Simulation summary

[DFT (LDA)] rhombohedral In2 S1 Se1 (R3m), two-dimensional (2D) nanosheet, 3 ML (remark: doubtful): electron affinity = 5.20 eV
[DFT-r2SCAN] cadmium oxide, (10-10) slab, roughly 12 Å in thickness, outermost Cd sites occupied by Ni: electron affinity = 5.30 eV
[DFT-PBEsol] rhombohedral Mg5 S4 Te1 (R-3m), (11-20) slab, d_slab = 3.8 Å: electron affinity = 3.37 eV
[DFT (LDA)] barium telluride, (110) slab, roughly 10 Å in thickness, outermost Ba sites occupied by Sr: electron affinity = 3.03 eV
[DFT-PBEsol] Bi1 C6 P2 V3, two-dimensional (2D) nanosheet (remark: doubtful): electron affinity = 5.70 eV
[SCAN] tetragonal bismuth oxysulfide (I4/mmm), (100) slab, d_slab = 3.8 Å: electron affinity = 3.36 eV
[DFT-r2SCAN] rhombohedral Al5 As3 P2 (R3m), (11-20) slab, d_slab = 7.9 Å: electron affinity = 4.20 eV
[DFT (LDA)] thallium iodide, two-dimensional (2D) nanosheet: electron affinity = 2.78 eV